Computed values

LuNi4As2 (P42/mnm) by GGA-PBE (remark: doubtful: it includes the strain energy of another functional's geometry) => formation energy per atom -0.57 eV per atom
TaW (C2/m) by MACE-MPA-0 (machine-learned potential) => formation energy per atom -0.07 eV per atom
ordered HfSi0.5Ge0.5O4 (No. 8) by GGA-PBE => formation energy per atom -2.73 eV per atom
Ge2TeSe, sheet by GGA-PBE => formation energy per atom -0.11 eV per atom